Calculated properties

Compound  Symmetry  System  Theory  Remark  Substitution energy E$_{sub}$ [eV]
ZnS  P3m1  Hf substituting for Zn (site 2 of 8), 1 in 24  MS0  doubtful: it includes the strain energy of another functional's geometry  1.69
cubic AsPdRu  No. 216  substitutional Ge impurity at the As site (GeAs), on 1 of 16 sublattice sites  HSE06 hybrid DFT  -  0.16
monoclinic Ca$_2$InO$_6$Os  No. 14  substitutional Al impurity at the In site (AlIn), on 1 of 4 sublattice sites  r2SCAN+D3(BJ)-ATM  not the ground state  -3.16
cubic C$_2$N$_4$Si  No. 224  substitutional Co impurity at the C site (CoC), on 1 of 16 sublattice sites  r2SCAN+rVV10  -  4.50
rhombohedral AuCoLa$_6$Rh$_2$  No. 146  substitutional Ir impurity at the Rh site (IrRh) (next to 1 Au and 6 La), on 1 of 8 sublattice sites  DFT (PBEsol)  -  -0.06
chalcopyrite BCuSe$_2$  -  substitutional In impurity at the Cu site (InCu), on 1 of 10 sublattice sites  r2SCAN meta-GGA  -  2.70
delta-MoN  P63mc  La substituting for Mo (site 1 of 2), 1 in 16  r2SCAN+SOC  -  2.00
trigonal Cd$_7$Se$_5$Te$_3$Zn  No. 156  substitutional Bi impurity at the Se site (BiSe) (site 3 of 5), on 1 of 15 sublattice sites  r2SCAN+rVV10  -  2.69
Mn5NiS8  I-4m2  Zn substituting for Mn (4-fold site), 1 in 10  MACE-MPA-0 (machine-learned potential)  -  -0.30
orthorhombic CaGa$_2$Mg$_5$  No. 71  substitutional Ge impurity at the Ga site (GeGa), on 1 of 6 sublattice sites  HSE06 hybrid DFT  -  -0.30
orthorhombic Br$_3$Cu$_2$Rb  No. 63  substitutional I impurity at the Br site (IBr) (4-fold site), on 1 of 12 sublattice sites  WC  doubtful: it includes the strain energy of another functional's geometry  0.29
HfTi2GeO8  Cm  In substituting for Ti (5-fold site), 1 in 6  r2SCAN-L  doubtful: it includes the strain energy of another functional's geometry  6.20
stannite-type CZGeS  -  substitutional Sn impurity at the Zn site (SnZn), on 1 of 4 sublattice sites  DFT (PBEsol)  -  1.88
monoclinic Ca$_2$IrNiO$_6$  No. 12  substitutional Pt impurity at the Ir site (PtIr), on 1 of 4 sublattice sites  r2SCAN+rVV10  doubtful: it includes the strain energy of another functional's geometry  1.66
trigonal S$_3$Se$_4$TeZn$_8$  No. 156  substitutional Ga impurity at the Zn site (GaZn) (site 2 of 8), on 1 of 24 sublattice sites  HSE06 hybrid DFT  doubtful: it includes the strain energy of another functional's geometry  1.87
tetragonal InLa$_5$Te$_4$  No. 87  substitutional Se impurity at the Te site (SeTe), on 1 of 16 sublattice sites  DFT-LDA  doubtful: it includes the strain energy of another functional's geometry  -0.63
monoclinic GeSi$_5$Sn$_6$  No. 6  substitutional Sb impurity at the Si site (SbSi) (site 3 of 5), on 1 of 10 sublattice sites  HSE06 hybrid DFT  -  0.35
tetragonal CaScSe$_2$  No. 123  substitutional Hf impurity at the Ca site (HfCa), on 1 of 8 sublattice sites  r2SCAN meta-GGA  -  2.50
tetragonal RhTi$_2$  No. 139  substitutional Fe impurity at the Ti site (FeTi), on 1 of 18 sublattice sites  r2SCAN meta-GGA  -  1.26
trigonal Ga$_7$InSe$_5$Te$_3$  No. 156  substitutional Sn impurity at the Ga site (SnGa) (site 3 of 7), on 1 of 21 sublattice sites  PET-OMat-S (machine-learned potential)  doubtful: it includes the strain energy of another functional's geometry  0.83
monoclinic lanthanum(III) tungstate (La$_2$W$_3$O$_{12}$)  No. 15  substitutional Ru impurity at the W site (RuW) (4-fold site), on 1 of 6 sublattice sites  r2SCAN+rVV10  -  6.41
monoclinic SSb$_4$Te$_5$  No. 6  substitutional As impurity at the Te site (AsTe) (site 2 of 5), on 1 of 20 sublattice sites  HSE06+D3(BJ)  doubtful: it includes the strain energy of another functional's geometry  0.57
monoclinic Ag$_3$BiSe$_4$  No. 12  substitutional S impurity at the Se site (SSe) (next to 4 Ag and 2 Bi), on 1 of 16 sublattice sites  mBEEF  doubtful: it includes the strain energy of another functional's geometry  0.11
rhombohedral H$_6$Li$_4$Os  No. 167  substitutional Ir impurity at the Os site (IrOs), on 1 of 4 sublattice sites  PET-OMat-S (machine-learned potential)  -  -0.28